Simulation summary

At the scalar-relativistic PBE0 level, a pair of neutral Se and Mo atoms in vacuum (state: lowest found, energy reference: free atoms) (remark: not checked against measurements) shows an interaction energy ΔE_int at 1.3 Å of 45.63 eV, an interaction energy ΔE_int at 1.4 Å of 28.45 eV, an interaction energy ΔE_int at 1.5 Å of 16.86 eV, an interaction energy ΔE_int at 1.6 Å of 9.300 eV, an interaction energy ΔE_int at 1.8 Å of 1.261 eV and an interaction energy ΔE_int at 2 Å of -2.055 eV.

At the scalar-relativistic LDA level, a pair of neutral Mo and Ir atoms in vacuum (state: lowest found, energy reference: free atoms) (remark: not checked against measurements; lacks spin-orbit coupling, which matters here) shows an interaction energy ΔE_int at 1.1 Å of 137.4 eV, an interaction energy ΔE_int at 1.2 Å of 80.93 eV, an interaction energy ΔE_int at 1.3 Å of 45.91 eV, an interaction energy ΔE_int at 1.4 Å of 24.29 eV, an interaction energy ΔE_int at 1.5 Å of 11.04 eV and an interaction energy ΔE_int at 1.6 Å of 3.041 eV.

At the scalar-relativistic ωB97M-V level, a pair of neutral S and Ta atoms in vacuum (state: lowest found, energy reference: free atoms) (remark: not checked against measurements) shows an interaction energy ΔE_int at 0.25 Å of 10790.9 eV, an interaction energy ΔE_int at 0.3 Å of 6863.7 eV, an interaction energy ΔE_int at 0.35 Å of 4587.3 eV, an interaction energy ΔE_int at 0.4 Å of 3181.2 eV, an interaction energy ΔE_int at 0.45 Å of 2249.4 eV and an interaction energy ΔE_int at 0.5 Å of 1612.0 eV.

According to scalar-relativistic MP2, a pair of neutral B and In atoms in vacuum (state: lowest found, energy reference: free atoms) (remark: not checked against measurements) has an interaction energy ΔE_int at 1.5 Å of 4.325 eV, an interaction energy ΔE_int at 1.6 Å of 2.506 eV, an interaction energy ΔE_int at 1.8 Å of 0.015 eV and an interaction energy ΔE_int at 2 Å of -0.947 eV.

According to scalar-relativistic MP2, a pair of neutral La and Hf atoms in vacuum (state: lowest found, energy reference: free atoms) (remark: not checked against measurements) has an interaction energy ΔE_int at 0.4 Å of 8580.7 eV, an interaction energy ΔE_int at 0.7 Å of 1308.9 eV, an interaction energy ΔE_int at 0.8 Å of 771.8 eV, an interaction energy ΔE_int at 0.9 Å of 474.5 eV and an interaction energy ΔE_int at 1 Å of 299.4 eV.

According to scalar-relativistic r²SCAN, an isolated pair of neutral Li and Ni atoms (lowest electronic state found, relative to the separate atoms) (remark: not checked against measurements) has an interaction energy ΔE_int at 0.07 Å of 10359.1 eV, an interaction energy ΔE_int at 0.1 Å of 6078.6 eV, an interaction energy ΔE_int at 0.125 Å of 4254.3 eV, an interaction energy ΔE_int at 0.15 Å of 3117.6 eV, an interaction energy ΔE_int at 0.2 Å of 1803.3 eV and an interaction energy ΔE_int at 0.25 Å of 1107.5 eV.

According to scalar-relativistic CCSD(T), a pair of neutral F and Ti atoms in vacuum (state: lowest found, energy reference: free atoms) (remark: not checked against measurements) has an interaction energy ΔE_int at 1.5 Å of -4.110 eV.

At the scalar-relativistic MP2 level, a pair of neutral Mo and Hg atoms in vacuum (state: lowest found, energy reference: free atoms) (remark: not checked against measurements) shows an interaction energy ΔE_int at 0.8 Å of 727.7 eV, an interaction energy ΔE_int at 0.9 Å of 440.4 eV, an interaction energy ΔE_int at 1 Å of 273.7 eV, an interaction energy ΔE_int at 1.1 Å of 174.5 eV, an interaction energy ΔE_int at 1.2 Å of 113.8 eV and an interaction energy ΔE_int at 1.3 Å of 75.74 eV.

At the scalar-relativistic PBE0 level, an isolated pair of neutral Na and Pb atoms (lowest electronic state found, relative to the separate atoms) (remark: not checked against measurements) shows an interaction energy ΔE_int at 0.6 Å of 769.0 eV, an interaction energy ΔE_int at 0.7 Å of 458.4 eV and an interaction energy ΔE_int at 0.8 Å of 288.0 eV.

According to scalar-relativistic r²SCAN, a pair of neutral Co and Zn atoms in vacuum (state: lowest found, energy reference: free atoms) (remark: not checked against measurements; r2SCAN's free Co atom has a configuration that isn't the lowest in CCSD(T)) has an interaction energy ΔE_int at 1.5 Å of 8.327 eV, an interaction energy ΔE_int at 1.6 Å of 4.895 eV, an interaction energy ΔE_int at 1.8 Å of 1.224 eV, an interaction energy ΔE_int at 2 Å of -0.255 eV and an interaction energy ΔE_int at 2.2 Å of -0.752 eV.

According to scalar-relativistic Hartree-Fock, a pair of neutral Na and V atoms in vacuum (state: lowest found, energy reference: free atoms) (remark: not checked against measurements) has an interaction energy ΔE_int at 1.6 Å of 6.229 eV, an interaction energy ΔE_int at 1.8 Å of 3.737 eV, an interaction energy ΔE_int at 2 Å of 2.326 eV, an interaction energy ΔE_int at 2.2 Å of 1.458 eV, an interaction energy ΔE_int at 2.4 Å of 0.940 eV and an interaction energy ΔE_int at 2.6 Å of 0.630 eV.

At the scalar-relativistic r²SCAN level, a pair of neutral Si and W atoms in vacuum (state: lowest found, energy reference: free atoms) (remark: not checked against measurements) shows an interaction energy ΔE_int at 0.6 Å of 802.9 eV, an interaction energy ΔE_int at 0.7 Å of 472.2 eV and an interaction energy ΔE_int at 0.8 Å of 293.1 eV.